1L CuYP$_{2}$S$_{6}$ (CuInP$_{2}$S$_{6}$ prototype) (in a form with the mobile ion in the middle plane, moved towards the phosphorus, on the polar form's lattice) was studied in r²SCAN+rVV10 (remark: not checked against measurements), where its relative energy with respect to the polar structure equals 142.47 meV per 10-atom cell. 1L AgInP$_{2}$Se$_{6}$ (CuInP$_{2}$S$_{6}$ prototype) (in a form with no polar shift, on the polar form's lattice) was studied in r²SCAN (remark: not checked against measurements; it has no polar well), where its relative energy with respect to the polar structure equals -0.02 meV per 10-atom cell.